SrPdGa3 [Cmcm] (r2SCAN structure, axes c < a < b) was studied in r2SCAN + Boltzmann transport with a constant mean free path (remark: this method missed its lab check), where its apparent carrier density 1/(e·abs(⟨R$_{H}$⟩)) at 295 K equals 3.55 ×10²² cm⁻³ and its Hall mobility μ$_{H}$ at 295 K per nanometer of mean free path equals 0.825 cm²/Vs.
cubic LuCu$_{5}$ (r2SCAN structure) was studied in LAK + Boltzmann transport with a constant mean free path (remark: the same calculation in r2SCAN missed its lab check), where its apparent carrier density 1/(e·abs(⟨R$_{H}$⟩)) at 295 K equals 6.66 ×10²² cm⁻³ and its Hall mobility μ$_{H}$ at 295 K per nanometer of mean free path equals 0.706 cm²/Vs.